Calculations on Ga₅NP₃As (Imm2, No. 44) with LDA yield a conduction-band effective mass of 0.07 m₀. Calculations on L12 Fe₃Ge with r²SCAN yield a magnetic moment of 1.96 Bohr magnetons per atom. In experiments on it, the saturation moment per atom is 1.65 μB (cubic).